Calculated properties

Sr5Sn2As6 in Pbam, Sr migration by the interstitial mechanism, charge: 2, path: the easiest that leads in all three directions | r2SCAN+rVV10 on a learned potential's paths | 3D migration barrier: 2.35 eV
scheelite-type BaMoO4 in I4_1/a, O vacancy defect (VO) | r2SCAN with HSE06 band edges (remark: further charges may be stable) | unpaired electron number in the q = +2 state: 0.00 | unpaired electron number in the q = 0 state: 0.00 | unpaired electron number in the q = -1 state: 1
alpha-TeO2 in P4_12_12, O vacancy defect (VO) | r2SCAN with HSE06 band edges (remark: further charges may be stable) | trap level E_t − E_v (2+/0): 1.86 eV | trap depth E_c − E_t (2+/0): 2.29 eV
Fe15Ge (iron germanide) in Cmmm, (110) slab, terminated by Fe3Ge over 4 Fe and, on the other side, terminated by 4 Fe over 4 Fe and 4 Fe | r²SCAN | surface energy γ̄ (mean of top and bottom surfaces): 2.40 J/m2 | average tensile surface stress (τ_11 + τ_22)/2: 2.2 N/m
Sr-Pd-In compound SrPdIn2 in Cmcm, (100) slab, terminated by SrPdIn2 over SrPdIn2 | r²SCAN | mean tensile surface stress (τ_11 + τ_22)/2: 0.9 N/m
BiF3 in P-3c1, (10-10) surface, ending in F over BiF, F, F and BiF, from the bulk band edges | r²SCAN | electron affinity: 2.00 eV
Sc2Se2S in C2/m, interstitial H | HSE (remark: further charges may be stable) | trap level E_t − E_v (1+/1-): 1.48 eV | trap depth E_c − E_t (1+/1-): 0.05 eV
CsGaTe2 in C2/c, (110) surface, ending in GaTe2 over CsTe | r2SCAN+rVV10 | γ_surf: 0.32 J/m2
Ag2MgSnSe4 (silver magnesium tin selenide) in I-4, (103) slab, terminated by Se over Mg and, on the other side, terminated by Sn over Se and Ag | r2SCAN+rVV10 | surface energy γ̄ (mean of top and bottom surfaces): 0.58 J/m2 | average tensile surface stress (τ_11 + τ_22)/2: 0.1 N/m
HgCd2S3 (mercury cadmium sulfide) in Cmc2_1, Hg vacancy defect (VHg), growth conditions giving the lowest defect formation energy | r2SCAN+rVV10 with HSE06 band edges (remark: further charges may be stable) | formation energy with the Fermi level at midgap: 2.13 eV
Li2SnSe3 in Cc, (11-1) surface, ending in Sn over Li, from the bulk band edges | r2SCAN+rVV10 | electron affinity: 4.37 eV
LaCu13 in Fm-3c, (100) surface, ending in La over 2 Cu | r²SCAN | WF: 2.71 eV
Lu2Ti2O7 (lutetium titanium oxide) in C2/m, (001) slab, terminated by a half layer of O over Ti, from the bulk band edges | HSE | ionisation energy: 8.47 eV
ordered Mg0.25Cd0.25Zn0.5S in I-42m, (110) slab, terminated by Zn2S2 over MgCdS2, from the bulk band edges | r²SCAN | electron affinity: 4.07 eV
spherocobaltite (CoCO3), (01-18) slab, terminated by O over CoCO | r2SCAN+U | local magnetic moment of the topmost Co atoms: 2.53 μB
Li-Rh-Ga compound Li2RhGa in F-43m, single Li ↔ Rh site swap, charge: 0 | r²SCAN | antisite pair formation energy (nearby sites): 0.41 eV
Nb3Te0.75Pt0.25 in Pm-3n, random substitutional alloy | r²SCAN | mean nearest-neighbor Nb–Te bond distance: 2.94 angstrom | mean nearest-neighbor Nb–Pt bond distance: 2.91 angstrom
MoO3 (molybdenum oxide) in Pna2_1, N-on-O substitution (NO), 4a position with (x, y, z) = (0.2, 0.29, 0.46) | r2SCAN with HSE06 band edges | unpaired electron number in the q = +3 state: 0.00 | unpaired electron number in the q = +2 state: 1 | unpaired electron number in the q = +1 state: 0.00 | unpaired electron number in the q = -1 state: 0.00
HgGa4P4Se in R3m, Mg-on-Ga substitution (MgGa), 3a position with (x, y, z) = (0, 0, 0.59) | HSE | trap level E_t − E_v (0/1-): 0.05 eV | trap depth E_c − E_t (0/1-): 1.58 eV
TiS2 in R-3m, Al on Ti's site, in the growth that favours it most | r2SCAN+rVV10 with HSE06 band edges | formation energy with the Fermi level at midgap: 0.68 eV
V2O5 (vanadium oxide) in Cmcm, Cl-on-O substitution (Cl(O)), Wyckoff site 8f, x = 0, y = 0.04, z = 0.12 | r2SCAN+rVV10 with HSE06 band edges | no-phonon line energy for hole trapping by the defect in charge state 0: 2.70 eV | E_rel (h⁺ capture at q = 0): 0.39 eV | mean phonon energy ħω for hole capture at q = 0: 83 meV | HR factor S, lower limit (h⁺ capture, charge state 0): 4.7 | classical hole capture barrier from the configuration coordinate diagram (initial charge 0): 3.39 eV | PL peak position for radiative hole capture by the 0 charge state: 2.31 eV
InGaAlSb3 in Imm2, Ga vacancy | r2SCAN+rVV10 with HSE06 band edges | unpaired electron number in the q = +1 state: 0.00 | unpaired electron number in the q = -1 state: 0.00 | unpaired electron number in the q = -2 state: 1 | unpaired electron number in the q = -3 state: 0.00
Sr2GaSbO6 in I4/m, (101) surface, ending in half a plane of Ga over O, from the bulk band edges | r²SCAN | ionisation energy: 5.14 eV
CaFeF5 in P21/c, neutral Fe vacancy, Fe-rich | r2SCAN+U | change in net magnetic moment: 4 μB
K2Co(HPO3)2·2H2O in C2/m, (20-1) slab, terminated by K over O, from the bulk band edges | HSE | electron affinity: -0.63 eV
hexagonal La2O3, interstitial Cl (Cl(i)) diffusion, -1 charge state | HSE (remark: In r2SCAN a form with the displaced host atom further from the guest, or the host further rearranged, lies up to 0.4 eV below the lowest compact form; this method missed its lab check) | migration barrier in the (0 0 1) plane: 0.84 eV
Ag2BiSbSe4 in Imma, interstitial H | r2SCAN with HSE06 band edges | trap level E_t − E_v (1+/1-): 0.54 eV | trap depth E_c − E_t (1+/1-): 0.12 eV
ordered HgTe0.5S0.5 in P-4m2, (110) slab, terminated by a half layer of Hg over TeS | r2SCAN+rVV10 | γ_surf: 0.19 J/m2
CaPtCuSi2 (calcium platinum copper silicide) in I-4m2, (101) slab, terminated by Cu over Si | r²SCAN | WF: 4.90 eV
Ba2Mn2OSe2F2 in I4/mmm, (103) slab, terminated by a half layer of MnO over Se | r²SCAN | theoretical E_g,surf: 1.26 eV
Nb-Zn-Al compound Nb2Zn3Al in R-3m, (01-12) slab, terminated by a half layer of Zn over Nb | r²SCAN | Zn surface-atom displacement along the outward normal, referenced to the slab center: 0.02 angstrom
Zr(PO4)F in C2/c, Pm on Zr's site | r2SCAN with HSE06 band edges (remark: further charges may be stable) | number of unpaired spins in the 0 charge state (4f electrons not counted): 1 | number of unpaired spins in the -1 charge state (4f electrons not counted): 0.00